{"compound": "Sr2PdCuGa4", "space_group": "Amm2", "method": "r2SCAN", "absorption of a small sphere in water (400 to 700 nm) [μm²/μm³]": 22, "absorption of a small sphere in water (700 to 1350 nm) [μm²/μm³]": 5.9}
{"compound": "C2 S1 Zr3", "space_group": "P63/mmc, No. 194", "method": "r2SCAN", "absorption of a small sphere in water (400 to 700 nm) [μm²/μm³]": 19, "absorption of a small sphere in water (700 to 1350 nm) [μm²/μm³]": 6.7}
{"compound": "Ga1 In2 Ti9", "space_group": "P4/mmm, No. 123", "method": "r2SCAN", "absorption of a small sphere in water (400 to 700 nm) [μm²/μm³]": 16, "absorption of a small sphere in water (700 to 1350 nm) [μm²/μm³]": 3.6}
{"compound": "Mg1 Nd1 Pt1", "space_group": "P-62m, No. 189", "method": "r2SCAN", "absorption of a small sphere in water (400 to 700 nm) [μm²/μm³]": 23, "absorption of a small sphere in water (700 to 1350 nm) [μm²/μm³]": 6.2}